Computed values

Q: What does r²SCAN+rVV10 give for Sn7Ge24MoTe32 (space group R3m)?
A: The largest atomic moment is 2.66 μB, the magnetisation is 0.02 T, the size of the spin polarisation at Fermi level is 53 % and the lead of parallel spins over the best other order is 24 meV per magnetic atom.

Q: What does DFT (r2SCAN) give for Mo₇Se₈ (space group P1̄, triclinic) (remark: the magnetic order is undecided)?
A: The largest atomic moment is 1.80 μB, the magnetisation is 0.08 T, the size of the spin polarisation at Fermi level is 32 % and the lead of parallel spins over the best other order is 0.0 meV per magnetic atom.

Task: estimate the DFT (r2SCAN) result for GeIrO4 (space group Cmmm) (remark: the magnetic order is undecided).
Answer: largest atomic moment 0.36 μB, magnetisation 0.00 T, size of the spin polarisation at Fermi level 0.00 % and lead of parallel spins over the best other order -4 meV per magnetic atom

Q: What does hybrid DFT (HSE06) give for high-pressure cubic PdF₂?
A: The largest atomic moment is 1.46 μB, the magnetisation is 0.00 T and the lead of parallel spins over the best other order is -50 meV per magnetic atom.

Task: estimate the PBE0 result for GdY2Sc2ZrO8(O2)2 (space group Cm).
Answer: largest atomic moment 6.85 μB, magnetisation 0.00 T and lead of parallel spins over the best other order -1 meV per magnetic atom

Task: estimate the r²SCAN+U+rVV10 result for TiGe₆NbMoF₂₄ (space group P1̄, triclinic) (remark: the magnetic order is undecided).
Answer: largest atomic moment 1.75 μB, magnetisation 0.07 T and lead of parallel spins over the best other order 0.0 meV per magnetic atom

Task: estimate the DFT (r2SCAN) result for YFe11Ge (space group P4/nmm).
Answer: largest atomic moment 2.86 μB, magnetisation 1.92 T, size of the spin polarisation at Fermi level 54 % and lead of parallel spins over the best other order 94 meV per magnetic atom

Q: What does DFT (r2SCAN) give for Fe₂RuAl₂Si₃ (space group P1̄, triclinic)?
A: The largest atomic moment is 0.60 μB, the magnetisation is 0.00 T and the lead of parallel spins over the best other order is -3 meV per magnetic atom.

Task: estimate the r²SCAN+rVV10 result for Li₅Ta₂₄Se₄₉ (space group P3m1, trigonal) (remark: the magnetic order is undecided).
Answer: largest atomic moment 0.38 μB, magnetisation 0.04 T and size of the spin polarisation at Fermi level 19 %

Q: What does r²SCAN+U give for Mg₁₅Ni₁₆CrO₃₂ (space group I4/mmm, tetragonal) (remark: the magnetic order is undecided)?
A: The largest atomic moment is 3.14 μB, the magnetisation is 0.08 T and the lead of parallel spins over the best other order is -108.1 meV per magnetic atom.

Task: estimate the DFT (r2SCAN) result for LiZn₆RuMo₁₆O₅₆ (space group P1, triclinic) (remark: the magnetic order is undecided).
Answer: largest atomic moment 1.66 μB, magnetisation 0.02 T and lead of parallel spins over the best other order 0.0 meV per magnetic atom

Task: estimate the DFT (r2SCAN) result for Sm9Fe8Ge12O48 (space group C2) (remark: 4f moments left out; the magnetic order is undecided).
Answer: largest atomic moment 3.79 μB, magnetisation 0.00 T, size of the spin polarisation at Fermi level 0.00 % and lead of parallel spins over the best other order -3 meV per magnetic atom